Computed values

Within r2SCAN+rVV10, the (103) surface plane of orthorhombic Bi$_{2}$La$_{3}$Te (Immm) is found to have a work function of 3.13 eV.

Within DFT-r2SCAN, trigonal ordered Zr$_{0.75}$Ti$_{0.25}$Mn$_{2}$ (P3m1) is found to have a bulk modulus of 84 GPa.

monoclinic Al$_{2}$Ag$_{2}$TeSe$_{3}$ (C2) was studied in HSEsol, where its volume equals 25.4 Å³ per atom.

monoclinic Sc$_{6}$Se$_{2}$S$_{3}$ (C2/m) was studied in DFT-r2SCAN, where its elongation of the equilibrium shape equals 1.01, its flatness of the equilibrium shape equals 1.005, its share of the equilibrium shape on its main form of face equals 67 %, its mean surface energy of the equilibrium shape equals 0.63 J/m², its formation energy of a 5 nm particle equals -1.685 eV per atom and its sphericity of the equilibrium shape equals 0.81.

Within RPBE, the (0001) surface plane of hexagonal Sc$_{2}$CSb (P6$_{3}$/mmc) (slab: large) is found to have an adsorption energy of H by RPBE of -1.00 eV.

orthorhombic GaCu (Pnma) was studied in DFT-r2SCAN, where its shear modulus equals 45 GPa and its Young's modulus equals 119 GPa.

Within DFT-r2SCAN, monoclinic Mg$_{3}$TeO$_{6}$ (P2$_{1}$/c) is found to have a calculated least direct gap of 4.19 eV.

orthorhombic Sm$_{2}$GeB$_{2}$O$_{8}$ (Pbcn) was studied in DFT-r2SCAN, where its formation energy equals -3.00 eV per atom.

As measured, GaP (F-43m) has a smallest direct gap of 2.78 eV (298 K, at zone centre). zincblende GaP (F$\bar{4}$3m) (start: r²SCAN) was studied in G₀W₀@r2SCAN, where its least direct gap by G0W0 from r2SCAN equals 2.96 eV and its excess of the least direct gap over the band gap by G0W0 from r2SCAN equals 0.56 eV.

Within DFT-r2SCAN, the (102) surface of Ga2SnS (I-42d) is found to have a surface energy of 0.55 J/m².

Sr2AgAuO4 (C2/m) was studied in DFT-HSE06, where its calculated least direct gap equals 3.05 eV, its calculated band gap with spin-orbit coupling equals 2.82 eV, its density equals 7.21 g/cm³ and its energy above competing phases equals 11 meV/atom.

Within DD-r2SCANH with spin-orbit coupling, tetragonal CaCs$_{2}$H$_{4}$ (I4/mmm) is found to have a calculated band gap of 5.55 eV.

Within DFT-r2SCAN, monoclinic Bi$_{2}$Te$_{2}$O$_{7}$ (C2/m) is found to have a formation energy of -1.18 eV per atom.

Within DFT-r2SCAN, BiCuS (Pnma) is found to have a volume of 23.9 Å³ per atom.

The (101) surface plane of tetragonal HgZr (P4/mmm) was studied in DFT-r2SCAN, where its work function equals 4.23 eV.

The (111) surface plane of cubic TiNi$_{2}$Si (Fm$\bar{3}$m) (no spin) was studied in DFT-r2SCAN, where its surface energy equals 2.10 J/m².